DFT results

r2SCAN+rVV10 run on hexagonal KTa3Te3 (P6_3/m, hexagonal) finished: density = 8.22 g/cm³, energy above competing phases = 79 meV/atom, cohesive energy = 5.24 eV/atom, states at Fermi level = 0.21 per eV per atom
DFT (PBEsol) run on tetragonal Ba2BiH2 (I4/mmm, tetragonal) finished: density = 6.01 g/cm³, energy above competing phases = 28 meV/atom, states at Fermi level = 0.20 per eV per atom